## FeCoPt5 (space group R3m), +1% uniaxial strain along [0001]
optPBE-vdW results
net magnetization: 0.87 μB per atom